compound	space group	functional	remark	ΔHf [eV per atom]
MgAl2SnO6	R3	SevenNet-l3i5 (machine-learned potential)	-	-2.51
K4Ca4AsP3	P-1	PET-OMat-S (machine-learned potential)	-	-0.81
LaLuP2	R-3m	HSE06	doubtful: it includes the strain energy of another functional's geometry	-1.75
MgB2GeO6	R-3	LDA	-	-2.63
AgAuGa2O4	C2	r²SCAN+rVV10	doubtful: it includes the strain energy of another functional's geometry	-1.15
C12H16CdN2O8	C2/m	r²SCAN+D3(BJ)	-	-0.58
Ca4Cu8SiGeAs6	I-42m	HSE06	-	-0.55
C2N4O4Te3	C2/c	r²SCAN+D3(BJ)	-	0.40
TaSn3S2Se6	P3m1	rev-vdW-DF2	-	-0.47
Pd2AgSb	P4/mmm	optPBE-vdW	-	-0.21
NbAg4	I4/m	TPSS	doubtful: it includes the strain energy of another functional's geometry	0.30
V8CrFe3	C2/m	MACE-MPA-0 (machine-learned potential)	-	-0.07
Fe5PtNi6	Immm	r²SCAN	doubtful: it includes the strain energy of another functional's geometry	-0.13
CaCo5	P6/mmm	RPA@PBEsol	doubtful: it includes the strain energy of another functional's geometry	0.07
Cr7Pb	I4/mmm	SOGGA	doubtful: it includes the strain energy of another functional's geometry	0.34
MgPb3Se3Te	Pmm2	MACE-MPA-0 (machine-learned potential)	-	-0.64